Computed values

When Sr5V3O12F (space group P63/m) is calculated with hybrid DFT (HSE06), the calculated E_gap is 5.66 eV.
We ran DFT (r2SCAN) on monoclinic Nd3Rh3Si (space group C2/m) (remark: 4f levels left out) and found that its calculated E_gap is 0.00 eV.
When orthorhombic CaSn2O3 (space group Pnma) is calculated with DFT (r2SCAN), the calculated E_gap is 1.88 eV.
We ran DFT (r2SCAN) on SrPt3As (space group P4mm) and found that its calculated E_gap is 0.00 eV.
We ran DFT (r2SCAN) on orthorhombic Pu2Si3 (space group Fmmm) and found that its calculated E_gap is 0.00 eV.
When tetragonal Ba4Bi2O (space group I4mm) is calculated with hybrid DFT (HSE06), the calculated E_gap is 1.07 eV.
We ran r2SCAN+rVV10 on monoclinic Cu(NH3)2(C2N3)2 (space group P21/c) and found that its calculated E_gap is 1.78 eV.
When Sr4PtO6 (space group R-3c) is calculated with hybrid DFT (HSE06), the calculated E_gap is 3.97 eV.
When tetragonal MgPt7Ge2 (space group I4/mmm) is calculated with DFT (r2SCAN), the calculated E_gap is 0.00 eV.
We ran DD-r2SCANH with spin-orbit coupling on monoclinic Zn4V2O9 (space group P21) and found that its calculated E_gap is 4.86 eV.
We ran hybrid DFT (HSE06) on orthorhombic CsDyBeTe3 (space group Cmcm) (remark: 4f levels left out) and found that its calculated E_gap is 2.02 eV.
When orthorhombic Ca5Sn2As6 (space group Pbam) is calculated with hybrid DFT (HSE06), the calculated E_gap is 0.81 eV.
We ran r2SCAN+rVV10 on Sr8AuN4 (space group R-3m) and found that its calculated E_gap is 0.00 eV.
We ran hybrid DFT (HSE06) on triclinic NbS2BrCl (space group P-1) and found that its calculated E_gap is 2.43 eV.
We ran DFT (r2SCAN) on orthorhombic Co7Ge (space group Pmm2) and found that its calculated E_gap is 0.00 eV.
When orthorhombic Ta3O8 (space group Pmma) is calculated with DFT (r2SCAN), the calculated E_gap is 0.00 eV.
We ran hybrid DFT (HSE06) on cubic Ba4SiP4 (space group P-43n) and found that its calculated E_gap is 1.74 eV.
We ran r2SCAN+rVV10 on P2Se5 (space group P21/c) and found that its calculated E_gap is 1.34 eV.
We ran DD-r2SCANH with spin-orbit coupling on orthorhombic MgTe2O5 (space group Pbcn) and found that its calculated E_gap is 4.18 eV.
When alpha-Al2O3 is calculated with GW (G0W0 from r2SCAN), the calculated E_gap is 9.70 eV. Measurements on Al2O3 (R-3c) find a band gap of 8.7 eV (α, single crystal).
When HfSnO4 (space group Cmmm) is calculated with hybrid DFT (HSE06), the calculated E_gap is 4.15 eV.
When trigonal InGeTe3 (space group P-31m) is calculated with DFT (r2SCAN), the calculated E_gap is 0.86 eV.
We ran DFT (r2SCAN) on cubic Zr6AgIn (space group Pm-3) and found that its calculated E_gap is 0.00 eV.
We ran hybrid DFT (HSE06) on trigonal MgCd4Se5 (space group P3m1) and found that its calculated E_gap is 1.70 eV.
We ran hybrid DFT (HSE06) on Cu2SnSe2S (space group Cc) and found that its calculated E_gap is 0.34 eV.
When monoclinic HoCrO4Br (space group C2/m) is calculated with r2SCAN+U (remark: 4f levels left out), the calculated E_gap is 0.59 eV.
We ran DFT (r2SCAN) on orthorhombic Ca2TmNbO6 (space group Imm2) (remark: 4f levels left out) and found that its calculated E_gap is 3.54 eV.
We ran hybrid DFT (HSE06) on trigonal CaIr2P2 (space group P3221) and found that its calculated E_gap is 0.75 eV.
When cubic HgBe3Te4 (space group P-43m) is calculated with hybrid DFT (HSE06), the calculated E_gap is 1.72 eV.
When SrMg2O3 (space group Immm) is calculated with r2SCAN0, the calculated E_gap is 6.27 eV.
When BaTa2O6 (space group P-31m) is calculated with an optimally tuned hybrid with spin-orbit coupling, the calculated E_gap is 6.81 eV. As measured, BaTa2O6 (orthorhombic) has a band gap of 4.1 eV.
We ran DFT (r2SCAN) on orthorhombic Pd2Te (space group Pnma) and found that its calculated E_gap is 0.00 eV.